Computed values

crystal & space group & system & theory & remark & result \\
\hline
Ca2NiPd2 & Immm & - & r²SCAN & - & λ × mean-squared phonon energy 29 meV²; r2SCAN logarithmically averaged phonon energy ħω_log 13.1 meV \\
B2 NiSi & Pm-3m & (221) surface, no spin & r²SCAN & perhaps lowered by a distortion & surface energy per unit area 0.44 J m⁻² \\
Pt4Cu3Ge & I4/mmm & - & r²SCAN & - & E_form -0.27 eV/atom \\
Ca3FeRhO6 & R-3c & - & HSE & - & calculated direct gap Eg^dir 2.81 eV \\
Y6UO12 & R-3 & - & HSE & - & calculated electronic band gap 3.96 eV \\
BaHf4N6 & Cmcm & - & r2SCAN+rVV10 & - & magnetization M 0.00 Bohr magnetons per atom \\
Zn3Al2Te6 & C2 & temperature: 900, bands: hse06, carriers: electrons, doping: 19 & strained cells' stresses (r2SCAN+rVV10) & - & longitudinal elastic constant supplied to AMSET 73 GPa \\
LiCrTiO4 & Imma & - & r2SCAN+U & - & bulk elastic modulus 138 GPa \\
Zr5Ge3 & P6_3/mcm & - & r²SCAN & - & phonon-limited resistivity at 300 K along the most conductive direction (r2SCAN, with any spin-orbit correction) 26.53 μΩ cm \\
Sr2TmTaO6 & Imm2 & - & HSE & 4f levels left out & calculated direct gap Eg^dir 5.09 eV \\
Ti2Si2O7 & C2/m & - & HSE & - & degree of cancellation of the positive part of the thermal expansion by negative-γ phonon modes at 300 K with the HSE06 hybrid functional 13 %; full-QHA orientation-averaged linear expansion coefficient αL at 300 K with the HSE06 hybrid functional 3.3 ppm/K; HSE06-calculated strength of the thermoelastic relaxation at 300 K 1.79 parts per thousand \\
Ba2La2Se5 & Cmcm & - & r2SCAN+rVV10 & - & mass density 5.21 g/cm3; E_compound − E_competing phases 53 meV atom⁻¹; cohesive energy Ec 5.27 eV/atom \\